Simulation summary

Formula	Symmetry	System	Theory	Remark	Result
LaRh₂	P6₃/mmc	-	HSE06	-	density of states within about 0.4 eV of the Fermi level 0.502 states/eV per atom
AgCa₃Mg₂	C2/m	neutral interstitial B atom (Bᵢ), 36-atom cell	r2SCAN	-	density of states within about 0.4 eV of the Fermi level 0.683 states/eV per atom
Mo₃Si₄Zr₂	P2₁/c	neutral Zr vacancy (V_Zr), 36-atom cell	HSE06	-	density of states within about 0.4 eV of the Fermi level 0.409 states/eV per atom
MoRuTaV	P4mm	W substituting for Mo (W_Mo), 1 in 8	PBEsol	-	density of states within about 0.4 eV of the Fermi level 0.617 states/eV per atom
Al₃IrPd₂Y₃	P31m	neutral Y-on-Al antisite (Y_Al), 27-atom cell	HSE06	-	density of states within about 0.4 eV of the Fermi level 0.543 states/eV per atom
MoSeTe₃Zr	P3m1	-	r²SCAN+rVV10	-	density of states within about 0.4 eV of the Fermi level 0.324 states/eV per atom
InScTe₂	R3m	neutral In vacancy (V_In), 28-atom cell	HSE12s	-	density of states within about 0.4 eV of the Fermi level 0.124 states/eV per atom
Co₃Si	P6₃/mmc	Cr substituting for Co (Cr_Co), 1 in 18	mBEEF	doubtful: the cells may be in different spin or electronic states, so their differences needn't come from the stated change	density of states within about 0.4 eV of the Fermi level 0.697 states/eV per atom
Ag₆AlMg	P6̄m2	-	r2SCAN	doubtful	density of states within about 0.4 eV of the Fermi level 0.296 states/eV per atom
La2Au4GaGe3	C222	Sn substituting for Ge (4-fold site), 1 in 9	HSE06	-	density of states within about 0.4 eV of the Fermi level 0.292 states/eV per atom
AgAl₄CoNi₂	P4/mmm	neutral Ni vacancy (V_Ni), 32-atom cell	PBEsol	-	density of states within about 0.4 eV of the Fermi level 0.463 states/eV per atom; spin polarisation near the Fermi level -4.42 %; net spin moment of the cell 1.309 μB; largest spin moment on one atom 0.312 μB
Ru₃ScTi₂	P4/mmm	neutral Sc vacancy (V_Sc), 54-atom cell	optB88-vdW	doubtful	density of states within about 0.4 eV of the Fermi level 0.454 states/eV per atom
Al₃CoSc₂	P6₃/mmc	Ni substituting for Co (Ni_Co), 25% Ni	r2SCAN	-	density of states within about 0.4 eV of the Fermi level 0.682 states/eV per atom
AgLa₂Mg₄Rh	Amm2	-	rev-vdW-DF2	-	density of states within about 0.4 eV of the Fermi level 0.589 states/eV per atom
BaMgNSrZn	Pmmm	-	BEEF-vdW	-	density of states within about 0.4 eV of the Fermi level 0.682 states/eV per atom
InMgPdTi	P4mm	Ge substituting for In (Ge_In), 1 in 8	PBEsol	-	density of states within about 0.4 eV of the Fermi level 0.780 states/eV per atom